## the reaction N2* → 2 N* on Ru(0001) precovered with 11.8 F per nm², 1.02 nm² cell
optB88-vdW//rev-vdW-DF2 results
remark: not checked against measurements
reaction energy relative to isolated adsorbed species, without coadsorbate interactions: 0.20 eV

## reaction WH(Cp)* → W(Cp)* + H* on W(110)
RPBE//rev-vdW-DF2 results
remark: this method puts whole depositions too far uphill
reaction energy relative to isolated adsorbed species, without coadsorbate interactions: 0.05 eV

## O elimination from cyclo[CH(O)CHCHCHCHCH]* to give C$_{6}$H$_{6}$* and O* on the (111) facet of Rh
optB88-vdW//rev-vdW-DF2 results
remark: not checked against measurements
reaction energy relative to isolated adsorbed species, without coadsorbate interactions: -0.98 eV

## SiO$_{2}$ (amorphous, Si-CH$_{3}$ surface density 4.1/nm²), reaction HfCl4 → HfCl3* + Cl* (opening one of the surface's Si-O bonds), in-plane cell area 1.45 nm²
ωB97M-V//r²SCAN+rVV10 results
remark: not checked against measurements; may include the release of crowding strain; one patch of a glass that a learned potential made; the slab may have a lower form
E(adsorbed products) − E(separated reactants): -1.42 eV

## Mo native oxide, modeled as a-MoO$_{3}$ with 4.1 OH/nm², reaction O-H* + HfCl4 → O-HfCl3* + HCl, in-plane cell area 1.46 nm²
ωB97M-V//r²SCAN+rVV10 results
remark: not checked against measurements; one patch of a glass that a learned potential made
E(adsorbed products) − E(separated reactants): -0.65 eV
reaction energy between isolated reactants and isolated products: -0.11 eV
reaction energy for desorption of the gaseous product: 0.54 eV

## surface reaction cyclo[CCHCHCHCHCH](a) → CHCHCHCHCCH(a) on the Mo(111) facet
rev-vdW-DF2 results
remark: not checked against measurements
reaction energy relative to isolated adsorbed species, without coadsorbate interactions: -0.45 eV

## reaction Al(N(CH3)2)(iPr-amd)* → Al(N(CH3)2)* + iPr-amd* on Al-terminated θ-CuAl2(001), iPr-amd: N,N'-diisopropylacetamidinate
optB88-vdW//rev-vdW-DF2 results
remark: this method puts whole depositions too far uphill
reaction energy relative to isolated adsorbed species, without coadsorbate interactions: 0.20 eV

## surface reaction Nb(N(CH$_{3}$)$_{2}$)4(ads) → Nb(N(CH$_{3}$)$_{2}$)3(ads) + N(CH$_{3}$)$_{2}$(ads) on NbSi$_{2}$(10-12) with Si termination
r²SCAN+rVV10//rev-vdW-DF2 results
remark: this method puts whole depositions too far uphill
reaction energy relative to isolated adsorbed species, without coadsorbate interactions: -2.14 eV

## surface reaction CH$_{2}$CO* → CH$_{2}$C* + O* on the Si-terminated IrSi(011) surface (axes b < a < c)
RPBE//rev-vdW-DF2 results
remark: not checked against measurements
reaction energy relative to isolated adsorbed species, without coadsorbate interactions: 0.81 eV

## the reaction N2H4* → NH2NH* + H* on N-terminated ε-TaN(10-11)
optB88-vdW//rev-vdW-DF2 results
remark: not checked against measurements
reaction energy relative to isolated adsorbed species, without coadsorbate interactions: -1.49 eV

## reaction EtCpH* → (EtCp)* + H* on Al/Co-terminated CoAl(110), EtCpH: 1-ethylcyclopentadiene
RPBE//rev-vdW-DF2 results
remark: not checked against measurements
reaction energy relative to isolated adsorbed species, without coadsorbate interactions: -0.37 eV

## otherwise clean Si(001)-2×1, strained by +1.5% in its plane, reaction H* + H* → H2(g) (recombinative desorption) at the two atoms of one dimer (Si-H and Si-H), 2.44 nm² cell
RPBE//r²SCAN+rVV10 results
remark: not checked against measurements
energy of reaction to the separated products: 1.70 eV
reaction energy with products still adsorbed: 1.72 eV
energy cost of desorbing the gaseous product from the surface: -0.02 eV

## a-Si$_{3}$N$_{4}$ slab terminated by NH$_{2}$ (4.3 nm⁻²) and NH (4.3 nm⁻²), reaction N-H* + AlHMe2 → N-AlMe2* + H2 (AlHMe2 = hydridodimethylaluminium), in-plane cell area 1.16 nm²
rev-vdW-DF2//r²SCAN+rVV10 results
remark: not checked against measurements; its edge-sharing tetrahedra may be unusually reactive; one patch of a glass that a learned potential made; the slab has a lower form
reaction energy between isolated reactants and isolated products: -1.93 eV

## dissociation of adsorbed CH$_{3}$CH to adsorbed CH$_{3}$C and H on Sc/Si-terminated ScSi(010) (unit cell with c < a < b)
optB88-vdW//rev-vdW-DF2 results
remark: not checked against measurements
reaction energy relative to isolated adsorbed species, without coadsorbate interactions: -0.37 eV

## OH-terminated amorphous HfO$_{2}$ (6.7 OH nm⁻²), reaction OH* + MeSO3H → O3SMe* + H2O (MeSO3H = methanesulfonic acid), in-plane cell area 1.19 nm²
r²SCAN+rVV10 results
remark: not checked against measurements; one patch of a glass that a learned potential made
E(adsorbed products) − E(separated reactants): -2.15 eV
net reaction energy with reactants and products at infinite separation and the surface annealed: -0.79 eV

## hydroxylated tetragonal SrTiO3(001), SrO-ended, with 3.3 OH that bridge two Sr and 3.3 lattice OH per nm², etch step HBr(g) → Br (on 2 Sr) + H (on 1 O) (HBr splitting its H-Br bond, starting over Sr and O), 1.21 nm² slab cell
HSE06-D3(BJ)//r²SCAN+rVV10 results
remark: not checked against measurements; the surface is metastable, as it has a lower form
energy change from the separated reactants to the product: -2.35 eV
energy of the lowest-lying product found for the same dissociation relative to the separated reactants (connectivity may differ from that written): -2.44 eV

## BPSG with an atomic ratio B:P:Si = 3:2:14 (modeled as Si$_{28}$B$_{6}$P$_{4}$O$_{75}$), reaction P=O + HF → P(F)-OH of one molecule with one P=O bond, at one 1.46 Å bond picked for a low transition state and for a low product, with the attacked P bonded to 4 O, and the double bond's O to 1 P
rev-vdW-DF2 on r²SCAN+rVV10 geometries results
remark: the same calculation in r2SCAN+rVV10 missed its lab check on reaction energies; the glass is a bond-switching model
E(product) − E(empty glass) − E(free molecule): -0.40 eV

## the reaction SiH2I* → SiH2* + I* on Co/Si-terminated CoSi(100)
RPBE//rev-vdW-DF2 results
remark: not checked against measurements
reaction energy relative to isolated adsorbed species, without coadsorbate interactions: 0.15 eV

## *CHC → *C2 + *H over Cu(111)
optB88-vdW//rev-vdW-DF2 results
remark: not checked against measurements
reaction energy relative to isolated adsorbed species, without coadsorbate interactions: 0.57 eV

## reaction Ru(acac)2(CO)* → Ru(acac)(CO)* + acac* on Ru/Si-terminated CsCl-type RuSi(110), acac: acetylacetonate
r²SCAN+rVV10//rev-vdW-DF2 results
remark: this method puts whole depositions too far uphill
reaction energy relative to isolated adsorbed species, without coadsorbate interactions: -0.29 eV

## conversion of adsorbed MoF$_{5}$ and adsorbed SiCl$_{3}$ into adsorbed MoF$_{4}$ and adsorbed SiCl$_{3}$F on Si-terminated Mo$_{3}$Si(110)
r²SCAN+rVV10//rev-vdW-DF2 results
remark: this method puts whole depositions too far uphill; a bond is so stretched that an adsorbate may be little more than its pieces
reaction energy relative to isolated adsorbed species, without coadsorbate interactions: 0.09 eV

## clean strained Si(001)-(2×1), ε$_{∥}$ = +1.5%, reaction Al (second layer) + Si (top layer) → Al (top layer) + Si (second layer) (direct exchange between the top two layers; the two bonded atoms swap places directly, with no adatom or vacancy to help), in-plane supercell area 2.44 nm²
rev-vdW-DF2//r²SCAN+rVV10 results
remark: not checked against measurements; a bare dimer is flat rather than buckled in some state; on this stretched face a flat dimer may be lower
reaction energy (ΔE$_{rxn}$): -0.36 eV
energy of reaction to the product, lowest-energy site found: -0.52 eV

## elementary step O$_{2}$* → 2O* on Ir(111) in the presence of 3.1 acac* per nm², 1.61 nm² cell, acac: acetylacetonate
rev-vdW-DF2 results
remark: not checked against measurements; the layer rearranges into a lower form than its reference; an adsorbed state may be short-lived; the layer has a lower arrangement that the search missed; the search may have missed a lower arrangement of the layer
reaction energy relative to isolated adsorbed species, without coadsorbate interactions: -2.22 eV

## CH$_{3}$NHCH$_{2}$(ads) → CH$_{3}$NHCH(ads) + H(ads) on Ni-terminated δ-Ni$_{2}$Si(100) (axes b < a < c)
RPBE//rev-vdW-DF2 results
remark: not checked against measurements
reaction energy relative to isolated adsorbed species, without coadsorbate interactions: 0.36 eV